| crystal | symmetry | system | theory | average distance from Sb to its 8 nearest neighbors [angstrom] | average distance from Bi to its 8 nearest neighbors [angstrom] |
|---|---|---|---|---|---|
| U2BiSbTe2 | P21/m, #11 | 2 + 2 superlattice | GGA-PBEsol | 3.138 | 3.183 |